Calculated properties

formula & space group & method & energy of formation [eV/atom] \\
\hline
orthorhombic La₃Ir₂Cu₂Si₄ & Immm & DFT (r2SCAN) & -0.88 \\
cubic TaMn₄Pt & F4̄3m & DFT (r2SCAN) & -0.14 \\
tetragonal Ti₃RuPd₄ & P4/mmm & DFT (r2SCAN) & -0.67 \\
orthorhombic ordered ScGa₀.₅Al₀.₅ & Pmma & DFT (r2SCAN) & -0.55 \\
C14H4O6 & P21/c & r2SCAN+rVV10 & -0.40 \\
tetragonal CrGeMoO₆ & P4₂nm & r2SCAN+U & -2.08 \\
monoclinic Rb₂UI₄Br₂ & C2/m & r2SCAN+U & -1.55 \\
orthorhombic Y₂Ge₉ & Pmmn & DFT (r2SCAN) & -0.26 \\
rhombohedral MgGaAlGe & R3m & DFT (r2SCAN) & -0.03 \\
orthorhombic Na₂TmWO₄(PO₄) & Ibca & DFT (r2SCAN) & -2.78 \\
tetragonal Ir₂AgB₂ & I4/mmm & DFT (r2SCAN) & -0.11 \\
YCrF7 & P21/c & r2SCAN+U & -3.47 \\
Tl2PuO4 & C2/m & DFT (r2SCAN) & -1.90 \\
BaRh2Si & Pmmn & DFT (r2SCAN) & -0.66 \\
hexagonal MgCuBi & P6₃mc & DFT (r2SCAN) & -0.07 \\
CeU4O10 & I4/mmm & r2SCAN+U & -3.71 \\
tetragonal FeNi₂PtN & P4/mmm & DFT (r2SCAN) & -0.17 \\
monoclinic ordered ScHf₀.₇₅Zr₀.₂₅ & C2/m & DFT (r2SCAN) & 0.07 \\
BaAl3Br12 & R3c & r2SCAN+rVV10 & -1.35 \\
monoclinic Ba₂Sr₆Cu₅Co₃O₂₄ & P2 & r2SCAN+U & -1.68 \\
rhombohedral Nb₃Fe₈Zn & R3m & DFT (r2SCAN) & -0.01 \\
triclinic C₁₅H₁₅NSe₂ & P1̄ & r2SCAN+rVV10 & 0.01 \\
triclinic Li₂AlVO₄ & P1̄ & r2SCAN+U & -2.74 \\
tetragonal Sc₂HfRh₅B₂ & P4/mbm & DFT (r2SCAN) & -0.94 \\